Calculated properties

ordered CuIn<sub>0.5</sub>Al<sub>0.5</sub>Te<sub>2</sub> [I-42m] by DFT (LDA) => m<sub>h</sub>* (harmonic average over directions) 0.126 mₑ